Calculated properties

crystal & case & functional & shortest Bi-Bi distance within the cluster [Å] & shortest distance to a surface Mo atom [Å] & net Bader charge on the cluster [e] & net Hirshfeld spin moment on the cluster [μB] & adhesion energy against the free cluster frozen in this shape (positive if bound) [eV] \\
\hline
a 6-atom Bi cluster on Mo(110) & lowest flat-lying form & r2SCAN+rVV10 & 3.28 & 2.77 & -1.21 & 0.0 & 20.74 \\